DFT results

crystal  space group  theory  crystallographic density Dx [g/cm^3]  energy relative to the most stable decomposition products [meV/atom]  atomisation energy per atom [eV atom⁻¹]
GaOF  Pmn2_1, orthorhombic  DFT (r2SCAN)  5.53  37  4.60